First-principles data

Within rev-vdW-DF2, an ordered monolayer of the amine C18H39N (R-NH2 → RNH2*, R = octadecyl) on bare tetragonal SrTiO3(001), TiO2-ended (3.3 molecules per nm², 1 per cell) (remark: not checked against measurements) is found to have an energy of reaction per attached molecule starting from the unfunctionalised substrate and the gas (negative if downhill) of -2.62 eV and a grafting energy per unit area from the vapour onto the ungrafted surface (negative = favourable) of -8.6 eV/nm². Within HSE06 on r²SCAN geometries, an O atom (bonded to 4 In; 3.02 Å from the defect) at interstitial H (charge -1; as H on metal; nearest metals In at 1.9 Å, In at 2.8 Å, In at 2.8 Å, In at 3.1 Å and In at 3.5 Å) in In$_{2}$O$_{3}$ with an amorphous structure (remark: such values missed their lab check; a learned potential made the glass; usually not the lowest form at this charge; the sign means little, as η is near 1) is found to have a ¹⁷O quadrupole coupling constant (C_Q) of 2.09 MHz. Within r²SCAN, the P-P pair (P$_{Si}$–P$_{Si}$) in ZrSiO$_{4}$ (zirconium silicate) (space group #141) (charge 0, Cs symmetry, atom: the defect's P with the longer distance to its nearest O, with 3 O and 1 Si as neighbours) (remark: the structure may be metastable in r2SCAN) is found to have an Einstein wavenumber ν̃_E in the stiffest direction with the remaining atoms held fixed of 735 cm-1, a ν̃_E (intermediate-stiffness axis, all other atoms fixed) of 583 cm-1 and an Einstein wavenumber along the softest principal axis (all other atoms fixed) of 568 cm-1. Interstitial Zn in rock-salt PbSe (space group Fm-3m) was studied in DD-RSH-CAM + a hydrogenic model with r²SCAN's band mass (remark: a lower state may be missing; spin-orbit coupling matters here, and is left out; this method missed its lab check), where its (2+/1+) CTL above the VBM equals 0.54 eV, its (2+/1+) CTL below the CBM equals 0.00 eV, its (1+/0) CTL above the VBM equals 0.54 eV and its (1+/0) CTL below the CBM equals 0.00 eV. Within HISS, C on O's site next to interstitial H in beta-Ga2O3 (space group C2/m) (on the O site with 3 Ga neighbours at a mean 1.91 Å, net spin 0 μB at charge +3 and 1 μB at charge +2, in a metastable form at charge +3) (remark: it has rearranged away from the named sites; one charge is never the lowest (negative U); such values missed their lab check) is found to have a Franck–Condon energy E$_{FC}$ in final charge state +3, from the ground-state geometry of initial charge state +2 of 1.77 eV, a S (q = +3, from the q = +2 geometry) of 48, an effective phonon energy at charge +3, +3/+2 configuration coordinate of 33 meV, a Franck–Condon energy E$_{FC}$ in final charge state +2, from the ground-state geometry of initial charge state +3 of 1.58 eV, a S (q = +2, from the q = +3 geometry) of 46 and an effective phonon energy at charge +2, +3/+2 configuration coordinate of 31 meV. A free-standing [100] nanowire (d = 1.35 nm) of CuAl$_{2}$ (copper dialuminide) (space group #140) (60-atom Al$_{40}$Cu$_{20}$ repeat unit, axial transport at 300 K) was studied in PBEsol on rescaled r²SCAN geometries (remark: not checked against measurements; partly reconstructed from the ideal cut), where its ballistic Landauer conductance equals 7.46 G₀, its ballistic conductance per unit area equals 0.400 ×10¹⁵ S/m², its ballistic conductance per unit area normalised by its bulk value equals 0.420 and its relative conductivity σ/σ$_{bulk}$ (constant-τ approximation, same τ for both) equals 0.173. Within r²SCAN ΔSCF on r²SCAN+rVV10 geometries, an O atom (bonded to C and Hf; O-C 1.43 Å, O-Hf 1.97 Å; one of 2 alike) of intact adsorbed Hf(OtBu)4 on amorphous Al$_{2}$O$_{3}$ bearing 7.2 OH groups per square nanometer (surface concentration Γ = 0.45 nm⁻²) (remark: its lab check passed, but had no case like this; one small patch, and a learned potential made the glass; the surface is metastable, as it has a lower form; partly dissociated, with a bond stretched by over 18%; a bond of the surface opens) is found to have an O 1s core-level binding energy (CLBE, from the surface's pre-adsorption vacuum level, aligned to one measured peak) of 535.43 eV, an O 1s core-level shift with respect to the substrate line of -0.60 eV, an initial-state contribution to the O 1s core-level shift relative to the substrate peak of -0.31 eV and a final-state contribution to the O 1s core-level shift relative to the substrate peak of -0.29 eV. Within HISS + one-dimensional multiphonon theory with HSE06 coupling, the O-O pair (O$_{i}$–O$_{i}$) in InGaZnO$_{4}$ (IGZO) (space group #10) (ordered cation arrangement, net magnetization 1 μB (q = +1), 0 μB (q = 0)) (remark: one charge is never the lowest (negative U); the pair isn't bound at some charges; one vibration describes it poorly; the carrier changes its orbital on the way; from an extrapolated curve; such values missed their lab check badly, and real capture can be far faster) is found to have a hole trapping cross-section at 300 K, direct multiphonon mechanism, trap charge 0 before capture of 2.1e-15 cm². Within CCSD(T)//ωB97X-D3(BJ), the protonolysis reaction RuHCl$_{3}$(g) + H$_{2}$(g) → RuH$_{2}$Cl$_{2}$(g) + HCl(g) (remark: the same calculation in ωB97M-V missed its lab check on activation energies; a ground state's spin is unsure; its basis overbinds saddles with such heavy atoms, so the barrier is probably too low) is found to have an activation enthalpy ΔH‡ at 298 K for the singlet pathway from isolated reactants of 56.6 kJ mol⁻¹. the bond scission of adsorbed CH$_{3}$CH$_{2}$I that gives CH$_{2}$CH$_{2}$I* and H* on platinum (111) was studied in harmonic transition-state theory on rev-vdW-DF2 (remark: this method missed its lab check on barriers; further bonds break past the saddle), where its base-10 logarithm of the forward reaction rate constant in s⁻¹ at 200 °C equals 11.0, its base-10 logarithm of the forward reaction rate constant in s⁻¹ at 300 °C equals 11.2, its base-10 logarithm of the forward reaction rate constant in s⁻¹ at 400 °C equals 11.5, its log10 k$_{b}$ (s⁻¹ per site, unit coverages) at 300 °C equals 10.6 and its log10 of the fraction of gas-phase collisions with the surface that lead to reaction at 300 °C equals 0.0. Within r²SCAN with semicore states, a Zn atom (bonded to 4 O at 1.92 to 2.00 Å) in a-InGaZnO (In:Ga:Zn = 1:3:6) (defect-free, melt-quenched sample 8) (remark: such values missed their lab check; a learned potential made the glass) is found to have a ⁶⁷Zn C_Q of 24.9 MHz. Within PBEsol, the band of the symmetric Rh-N stretch of NH2 bonded to two Rh (2 modes per cell) at the reacting site after the step N2H4 → NH2* + NH2* (N2H4 dissociates at its N-N bond) on clean Rh(111) surface (cell area 1.0 nm²) (remark: such values missed their lab check in r2SCAN+rVV10; the product may have lower forms) is found to have an intensity-weighted band center in the harmonic approximation of 518 cm-1. Within r²SCAN molecular dynamics, the recoil ejection of GeF2 from the surface of clean Ge(100)-p(2×2) (buckled dimers) + 6.3 HF/nm² (one run with GeF$_{2}$ recoiling as a unit at an initial 3.928 eV along the outward normal, bound to the surface by 2 Ge–Ge bonds, its Ge starting 3.38 Å below the uppermost atom, 1.28 nm² supercell at 0 K) is found to have a net potential-energy increase ΔE$_{p}$ after 20.8 fs of 0.65 eV, a net potential-energy increase ΔE$_{p}$ after 43.3 fs of 1.62 eV, a net potential-energy increase ΔE$_{p}$ after 76.3 fs of 2.61 eV, a net potential-energy increase ΔE$_{p}$ after 142.3 fs of 3.34 eV, a net potential-energy increase ΔE$_{p}$ after 239.8 fs of 3.12 eV and a net potential-energy increase ΔE$_{p}$ after 314.8 fs of 2.53 eV. A Zn atom (neighbours O at 1.94, 2.00, 2.15 and 2.17 Å; H at 1.68 Å; nearest metal In at 2.88 Å; 1.45 Å from the defect) at an O vacancy holding one H (charge +1; as H on metal; the missing O was bonded to 2 In and 2 Zn; nearest metals Zn at 1.5 Å, In at 2.2 Å, In at 2.3 Å, Zn at 2.3 Å and Zn at 3.4 Å) in a-InGaZnO (In:Ga:Zn = 3:1:1) was studied in HSE06 on r²SCAN geometries (remark: such values missed their lab check; a learned potential made the glass), where its ⁶⁷Zn C_Q equals -13.1 MHz and its asymmetry η$_{Q}$ of the quadrupole coupling tensor equals 0.69. Within r²SCAN+rVV10, a shorted capacitor of polar (Pca21) Hf0.5Zr0.5O2 (001) on Ti-ended TiN(111) and under Ta(110) (8 cation planes thick, ordered alloy, rock-salt TiN and bcc Ta strained to fit the film, abrupt single-domain model, polarization counted from cubic fluorite, polarized away from the top interface, at the interface that the polarization points away from) (remark: not checked against measurements; the film became distorted at an interface) is found to have an areal density of Zr(film)–Ta(electrode) contacts of 12.6 per nm², a shortest Zr(film)–Ta(electrode) distance of 3.07 Å and a mean separation of film Zr and electrode Ta atoms in contact across the interface of 3.37 Å. Boron trapped by the carbon vacancy in HfC (hafnium carbide) (space group #225) (B at a site neighboring 6 Hf) was studied in r²SCAN, where its B LVM energy (lowest of 3 modes, fixed host) equals 74 meV, its energy quantum of the second-highest of the three localised boron vibrations with the host held fixed equals 74 meV and its ħω_max of the three B modes (fixed host) equals 74 meV.